{"compound": "V_S in free-standing monolayer 2H-MoS2", "method": "dielectric-dependent range-separated hybrid r2SCAN", "remark": "a charge is only barely stable; such values missed their lab check", "(0/+1) defect level above the top of the valence band [eV]": 0.13, "donor ionization energy (0/+1) [eV]": 2.62, "ε(+1/0) vs. vacuum [eV]": -6.52}
{"compound": "zinc blende gallium phosphide", "space_group": "F-43m, No. 216", "system": "As_Ga center, in its lowest form at each charge", "method": "HSE06", "remark": "the same atoms are lower as another defect; not checked against measurements", "(+1/+2) defect level above the top of the valence band [eV]": 0.78, "linear pressure coefficient of ε(+2/+1) − E_VBM [meV/GPa]": 12, "d(EC − ET)/dp, +2/+1 level [meV/GPa]": -32}
{"compound": "diamond-cubic germanium", "system": "(V_Ge–As_Ge) defect complex, in its lowest form at each charge", "method": "r2SCAN", "remark": "the spin is unsure", "(-2/-1) defect level above the top of the valence band [eV]": 0.30, "linear pressure coefficient of ε(-1/-2) − E_VBM [meV/GPa]": -1, "d(EC − ET)/dp, -1/-2 level [meV/GPa]": 47}
{"compound": "GaAl3P4", "space_group": "P-43m, No. 215", "system": "Li_Al center, an ordered alloy", "method": "r2SCAN with HSE06 band edges + a polaron self-interaction correction", "remark": "may be too deep", "(-2/-1) defect level above the top of the valence band [eV]": 0.95, "(-2/-1) defect level below the bottom of the conduction band [eV]": 1.35}
{"compound": "tetragonal germania", "system": "Ag_i center", "method": "r2SCAN with HSE06 band edges + a hydrogenic model with r2SCAN's band mass", "remark": "a lower state may be missing; less sure for a partly filled d or f shell; the host's gap may be too narrow", "(0/+1) defect level above the top of the valence band [eV]": 3.73, "donor ionization energy (0/+1) [eV]": 0.02}
{"compound": "hexagonal gallium nitride", "system": "(Cd_Ga–Be_Ga) defect complex, in its lowest form at each charge", "method": "HSE06", "remark": "the pair may not be bound; not checked against measurements", "(-2/-1) defect level above the top of the valence band [eV]": 1.23, "linear pressure coefficient of ε(-1/-2) − E_VBM [meV/GPa]": 4, "d(EC − ET)/dp, -1/-2 level [meV/GPa]": 34}
{"compound": "zinc blende indium phosphide", "space_group": "F-43m, No. 216", "system": "Fe_In center, in its lowest form at each charge", "method": "HSE06", "acceptor ionization energy (-1/0) [eV]": 0.59, "linear pressure coefficient of ε(0/-1) − E_VBM [meV/GPa]": 10, "d(EC − ET)/dp, 0/-1 level [meV/GPa]": 79, "expt.": "InP (F-43m): defect level above the valence band = 0.7 eV (for Fe, deep acceptor)"}
{"compound": "tetragonal PbTiO3", "space_group": "P4mm", "system": "vanadium (V, which isn't a vacancy) on Pb's site", "method": "HSE06", "remark": "less sure for a partly filled d or f shell; the host's gap is unsure; this method missed its lab check", "(+1/+3) defect level above the top of the valence band [eV]": 1.11, "(+1/+3) defect level below the bottom of the conduction band [eV]": 2.01, "(0/+1) defect level above the top of the valence band [eV]": 2.44, "donor ionization energy (0/+1) [eV]": 0.68, "acceptor ionization energy (-1/0) [eV]": 2.90, "(-1/0) defect level below the bottom of the conduction band [eV]": 0.21}
{"compound": "α-quartz SiO2", "space_group": "P3221", "system": "P on Si's site next to P on Si's site, net spin 0 μB at charge +2 and 1 μB at charge +1", "method": "r2SCAN", "remark": "one charge is never the lowest (negative U); the pair isn't bound at some charges; this method missed its lab check", "(+1/+2) defect level above the top of the valence band [eV]": 3.74, "(+1/+2) defect level below the bottom of the conduction band [eV]": 2.87}
{"compound": "β-Si3N4", "space_group": "P63/m", "system": "Mg on Si's site next to Si on N's site, on the N site with 3 Si neighbours at a mean 1.74 Å, net spin 1 μB at charge -2 and 0 μB at charge -3", "method": "HISS", "remark": "the pair isn't bound at some charges; this method missed its lab check", "(-3/-2) defect level above the top of the valence band [eV]": 4.91, "(-3/-2) defect level below the bottom of the conduction band [eV]": 1.71}
{"compound": "beta-Ga2O3", "space_group": "C2/m", "system": "N on O's site next to Sn on Ga's site, in its lowest form at each charge", "method": "HSE06", "remark": "the pair may not be bound; not checked against measurements", "(+1/+2) defect level above the top of the valence band [eV]": 1.17, "linear pressure coefficient of ε(+2/+1) − E_VBM [meV/GPa]": -10, "d(EC − ET)/dp, +2/+1 level [meV/GPa]": 56}
{"compound": "cubic Sc2O3", "space_group": "Ia-3", "system": "Al on Sc's site, on the Sc site with 6 O neighbours at a mean 2.12 Å, net spin 0 μB at charge 0 and 1 μB at charge -1", "method": "DD-r2SCAN", "acceptor ionization energy (-1/0) [eV]": 6.17, "(-1/0) defect level below the bottom of the conduction band [eV]": 0.55}